r²SCAN+rVV10 predicts that GaN(0001), with NH2 on three in four of the top Ga atoms and NH3 on the rest, after adsorbing 7.6 HF per nm² (1.05 nm² cell) (remark: the polar slab has an unscreened field) has a ⟨q_Bader⟩ before modification, lifted surface N bonded to 1 added H of -1.31 e and a mean net Bader charge after modification, lifted surface N atoms bonded to 1 added H atoms of -1.14 e.
PBEsol gives the band of the O-H stretch of hydrogen-bonded OH bonded to Si (the higher in wavenumber of 2 such; one mode per cell) at the reacting site after the step Sn-O-H* + HfCl4 → Sn-O-HfCl3* + HCl (earlier: SnCl4 binds at O-H and loses Cl as HCl, then H2O replaces the grafted group's Cl with OH, releasing HCl (three times)) on α-cristobalite SiO2(101) surface with 4.9 single silanol groups per nm² (cell area 1.6 nm²) (remark: not checked against measurements; the product may have lower forms; rough, from few k-points) an IR band intensity per simulation cell (sum over both field directions parallel to the surface) of 270 km/mol.
optB86b-vdW on r²SCAN geometries gives Hf diffusion via vacancies in hexagonal Al1 C1 V2 [P6_3/mmc] (substitutional on the Al site, paired with V_Al) (remark: the same calculation in r2SCAN missed its lab check; diffusion in real samples may be far faster) an activation energy for diffusion including the vacancy formation energy relative to bulk aluminum of 3.71 eV.
RPBE gives diffusion of the pair of substitutional Si and a vacancy on Al sites in bulk L12 Al3Sc (remark: not checked against measurements) a migration energy of 0.99 eV.
rev-vdW-DF2 with spin-orbit coupling gives the ZrSSe-on-SnSe2 bilayer, AbC BcA stacked, with the ZrSSe layer ordered Se-Zr-S upward (stacking sequence read from the bottom up, capital letters denote anions, lattice-matched by strain) (remark: not checked against measurements) a Γ-point valence band edge referenced to the upper vacuum level of -5.776 eV, a fraction of the VBM state localized on layer 1 from the bottom of 94 %, a fraction of the VBM state localized on layer 2 from the bottom of 6 %, an EC(M) − E_vac,top of -5.358 eV, a proportion of the conduction-band-edge state localised in layer 1 from the bottom of 45 % and a proportion of the conduction-band-edge state localised in layer 2 from the bottom of 55 %.
optB88-vdW//rev-vdW-DF2 gives the reaction Rh(CH2CHCHCH2)(Cp)* → Rh(CH2CHCHCH2)* + (Cp)* on Rh(111) precovered with 5.7 NH per nm² (surface cell area 1.57 nm²) (remark: the same calculation in rev-vdW-DF2 missed its lab check on clean surfaces' barriers; an adsorbate's ring lies on the surface, and has nearly left its metal; an adsorbed state may be short-lived) an activation energy from the adsorbed reactant of 0.08 eV.
PBEsol ΔSCF on r²SCAN+rVV10 geometries predicts that a C atom (bonded to 2 H, C and Ga; one of 2 alike) of intact adsorbed GaEt3 on pristine monoclinic HfO2(001) (adsorbate coverage of 0.95 per nm²) (remark: not checked against measurements; the surface is metastable, as it has a lower form) has a CLS of C 1s relative to C bonded to 2 H, C and Ga in triethylgallium vapour of -0.63 eV.
r²SCAN with a full core hole predicts that a hydroxyl's O at interstitial H (charge +1) in amorphous gallium-zinc oxide (2:1 Ga:Zn) (remark: such values missed their lab check; a learned potential made the glass; some sites include a lasting rearrangement of the glass) has a variability (1 SD) of the shift in the intensity-weighted mean energy of the O K-edge absorption across 32 sites of 0.25 eV, a shift of the O K-edge absorption centroid relative to the same atom without the defect, mean over the 12 sites bonded to 2 Ga of 0.96 eV, a shift in the centre of gravity of the O K-edge absorption with respect to the same atom in the absence of the defect, mean across the 10 sites with 1 Ga and 1 Zn bonded neighbours of 0.87 eV and a shift in the centre of gravity of the O K-edge absorption with respect to the same atom in the absence of the defect, mean across the 8 sites with 1 Ga and 2 Zn bonded neighbours of 0.71 eV.
ωB97X-D3(BJ) gives the transition state of the gas-phase ligand exchange Ta((CH3)3CN)(N(CH3)2)3 + SiH2Cl2 → TaH((CH3)3CN)(N(CH3)2)2 + SiHCl2N(CH3)2 (on the S = 0 spin surface) an incipient Si–N bond distance of 2.55 Å and a Mayer bond order of the forming Si-N bond of 0.22.
PBEsol gives diffusion of C within the plane of the Σ3 (111)/[1-10] symmetric tilt GB of FCC Ir (remark: the same calculation in r2SCAN missed its lab check) a total activation energy for diffusion along [1-10] of 1.41 eV, a total activation energy for diffusion along [11-2] of 1.41 eV, an activation energy in the easiest direction minus the bulk value of -0.32 eV and a Qgb,min − Q_bulk + E_seg of -0.31 eV.
r²SCAN gives S substituting for Co at the Σ3 (112)[1-10] symmetric tilt grain boundary of fluorite CoSi2 (solute coverage 0.96 atoms/nm²) (remark: not checked against measurements) a lowest segregation energy relative to the same kind of site in bulk CoSi2 (negative if bound) of -0.44 eV.
HSE06 predicts that Cl on O's site next to Ga on Zr's site in monoclinic ZrO2 [P21/c] (charge -1, spin 1/2, on the O site with 3 Zr at a mean 2.09 Å, about C1 symmetry, nucleus: Zr with 6 O at 2.12 to 2.29 Å and 1 Cl at 2.51 Å, with the most spin) (remark: hardly checked against measurements for such a metal; this charge is never the stable one; much of the isotropic part may be the PAW potential's error; the isotropic part is numerically unsure by about 3 MHz; the orbital term is left out, and may be large; the isotropic part lacks core polarization) has a smallest-magnitude principal value of the ⁹¹Zr hyperfine tensor of 36.9 MHz, an intermediate-magnitude principal value of the ⁹¹Zr hyperfine tensor of 62.8 MHz and a ⁹¹Zr hyperfine interaction tensor eigenvalue of greatest magnitude of 78.2 MHz.